First-principles data

[r2SCAN+rVV10 shifted to the HSE06 gap] orthorhombic Bi2CaS4 (#63): refractive index at 589 nm (along a) = 4.22, refractive index at 589 nm (along b) = 3.86, refractive index at 589 nm (along c) = 3.64
[r2SCAN shifted to the HSE06 gap] monoclinic BaTlNaO3 (#15): refractive index at 589 nm (nearly perpendicular to the bc plane) = 2.09, refractive index at 589 nm (at 6° from c) = 2.14, refractive index at 589 nm (along b) = 2.22
[r2SCAN+rVV10 shifted to the HSE06 gap] Li2PbRuCl8 (P-1): refractive index at 589 nm (at 7° from c) = 1.73, refractive index at 589 nm (at 19° from b) = 1.97, refractive index at 589 nm (at 20° from a) = 2.39
[r2SCAN shifted to the HSE06 gap] trigonal cadmium hexacyanoosmate(II) (#162): refractive index at 589 nm (across c) = 2.00, refractive index at 589 nm (along c) = 2.16